Computed values

TaNbN2 (space group Imm2) / GGA-PBEsol / hole conductivity effective mass (directional harmonic mean): 0.157 m_e / Hill-averaged shear modulus G_H: 259.7 GPa / VRH Young's modulus: 624.5 GPa / Poisson's ratio (Voigt–Reuss–Hill average): 0.202 / longitudinal acoustic velocity (polycrystalline average): 7.690 km/s
tetragonal AlO3Y (space group I4/mcm, tetragonal) / GGA-PBEsol (remark: doubtful) / hole conductivity effective mass (directional harmonic mean): 0.968 m_e
tetragonal LaLuO6Y2 (space group I-42m, tetragonal) / GGA-PBEsol (remark: doubtful) / hole conductivity effective mass (directional harmonic mean): 0.957 m_e
SiBr4 (space group P21/c), -1.5% uniaxial strain along [001] / rev-vdW-DF2 (remark: doubtful) / hole conductivity effective mass (directional harmonic mean): 3.208 m_e
Mo2SeS3, sheet, +0.8% biaxial strain in its plane / GFN1-xTB (tight binding) / hole conductivity effective mass (directional harmonic mean): 1.266 m_e / elastic strain energy: 1.309 meV atom⁻¹ / mean normal membrane stress (tension positive): 0.819 N/m
orthorhombic HfO8Zr3 (space group Amm2, orthorhombic), external pressure of 5 GPa / WC (remark: doubtful) / hole conductivity effective mass (directional harmonic mean): 1.624 m_e
ZnS (space group P3m1), +1.2% biaxial strain in the (0001) plane / GGA-PBE / hole conductivity effective mass (directional harmonic mean): 0.398 m_e / elastic strain energy: 2.333 meV atom⁻¹ / mean biaxial stress (tension positive): 1.696 GPa; vs experiment: unstrained ZnS (phase not stated): hole mass = 0.57 m_e (weighted average)
rhombohedral Mg2O6SnTi (space group R3, rhombohedral) / GGA-PBE / hole conductivity effective mass (directional harmonic mean): 1.601 m_e
trigonal Mo2S7SeW2 (space group P3m1, trigonal), (0001) in-plane biaxial strain of -1% / GFN1-xTB (tight binding) / hole conductivity effective mass (directional harmonic mean): 0.847 m_e / elastic strain energy: 2.306 meV atom⁻¹ / mean biaxial stress (tension positive): -2.155 GPa
monoclinic AlGaInP3 (space group Cm, monoclinic) / GGA-PBEsol / hole conductivity effective mass (directional harmonic mean): 0.253 m_e / Hill-averaged shear modulus G_H: 42.56 GPa / VRH Young's modulus: 108.2 GPa / Poisson's ratio (Voigt–Reuss–Hill average): 0.271 / empirically estimated Vickers hardness: 6.426 GPa
trigonal MgO4Zn3 (space group P3m1, trigonal) / LDA / hole conductivity effective mass (directional harmonic mean): 0.615 m_e
orthorhombic MoO12W3 (space group Pmm2, orthorhombic) / GGA-PBEsol (remark: doubtful) / hole conductivity effective mass (directional harmonic mean): 1.626 m_e